When a freestanding sheet of 1T-PtSe$_{2}$ (P$\bar{3}$m1) (1-layer) is calculated with SevenNet-0 (machine-learned potential) (remark: doubtful: it includes the strain energy of another functional's geometry), the cleavage energy is -0.09 J m-2.
When the (1 0 0) facet of orthorhombic SnHfO$_{4}$ (Cmmm) (film 10.2 angstroms in thickness) is calculated with optB88-vdW, the theoretical VBM–CBM gap is 0.86 eV.
We ran r2SCAN+D3(BJ) on the (11$\bar{2}$0) facet of trigonal B$_{3}$P$_{2}$Sb (P3m1) (film 10.2 angstroms in thickness) (remark: doubtful: the gap is so narrow that the bands may be crossed or inverted) and found that its theoretical E$_{g}$^dir is 0.540 eV.
We ran DFT-PBEsol on the (1 1 0) facet of fct FePt (film 7.6 angstroms in thickness) and found that its N(E) within ~0.2 eV of E$_{F}$ is 1.109 states/eV per atom, its spin polarization around the Fermi energy is -50.26 % and its largest local spin magnetic moment μ$_{spin}$ is 3.053 μ_B.
When a sheet of WMoSe2Te2 (Pmn21) (1 layer) is calculated with DFT (LDA) (remark: doubtful: it includes the strain energy of another functional's geometry), the formation enthalpy is -0.34 eV per atom.
When the (1 1 0) facet of α-Sn (film thickness: 11.7 Å, termination: H) is calculated with r2SCAN+rVV10, the VBM depth below vacuum is 4.65 eV.
When a freestanding sheet of hexagonal InS (P6$_{3}$/mmc) (2L) is calculated with PBE0@PBE, the CBM depth below vacuum is 4.10 eV.
When a slab cut parallel to the (110) plane of AlN (~11 Å thick, outermost Al replaced by B) is calculated with DFT-PBEsol, the CBM depth below vacuum is 5.28 eV.